{"compound": "Cd2K2F2BrCl3", "space_group": "Pm, monoclinic", "method": "r2SCAN", "remark": "doubtful", "directionally averaged hole effective mass (harmonic mean) [mₑ]": 1.383}
{"compound": "FeCsI2Br", "space_group": "C2/m, monoclinic", "method": "r2SCAN", "remark": "doubtful", "directionally averaged hole effective mass (harmonic mean) [mₑ]": 4.460}
{"compound": "GaInSe3", "space_group": "Cmc21, orthorhombic", "system": "two-dimensional crystal, 1-layer-thick film", "method": "rVV10", "directionally averaged hole effective mass (harmonic mean) [mₑ]": 0.517}
{"compound": "ScGeTaO6", "space_group": "P42nm, tetragonal", "method": "PBEsol", "directionally averaged hole effective mass (harmonic mean) [mₑ]": 1.908, "arithmetic mean of the Voigt and Reuss shear moduli [GPa]": 107.1, "E_VRH [GPa]": 275.4, "elastic tensor component C11 [GPa]": 279.9, "elastic tensor component C12 [GPa]": 180.1}
{"compound": "Pd4TiHfO12", "space_group": "C2/m, monoclinic", "method": "PBEsol", "remark": "doubtful", "directionally averaged hole effective mass (harmonic mean) [mₑ]": 1.221}
{"compound": "MoW2S4Te2", "space_group": "Cm, monoclinic", "system": "two-dimensional crystal, 2 ML", "method": "r2SCAN+rVV10", "directionally averaged hole effective mass (harmonic mean) [mₑ]": 2.338}
{"compound": "LiRbBr2", "space_group": "Immm, orthorhombic", "method": "vdW-DF3-opt2", "directionally averaged hole effective mass (harmonic mean) [mₑ]": 1.270}
{"compound": "Zn6HgCdTeSe7", "space_group": "Cm, monoclinic", "method": "PBEsol", "directionally averaged hole effective mass (harmonic mean) [mₑ]": 0.184, "CdHgZn6Te8–CdHgZn6Se8 mixing energy (Cm endmembers as reference) [meV per atom]": 9.326}
{"compound": "La2PbI2", "space_group": "P-3m1", "system": "sheet, 3 layers", "method": "rVV10", "remark": "doubtful: the gap is so narrow that the bands may be inverted", "directionally averaged hole effective mass (harmonic mean) [mₑ]": 0.503}
{"compound": "AgTeI", "space_group": "C2/m, monoclinic", "method": "r2SCAN", "directionally averaged hole effective mass (harmonic mean) [mₑ]": 1.883}
{"compound": "YSI", "space_group": "Pmmn, orthorhombic", "system": "two-dimensional crystal, 2 ML", "method": "LDA", "directionally averaged hole effective mass (harmonic mean) [mₑ]": 0.410}
{"compound": "Zn5SSe4", "space_group": "I-4, tetragonal", "method": "AK13", "directionally averaged hole effective mass (harmonic mean) [mₑ]": 0.415}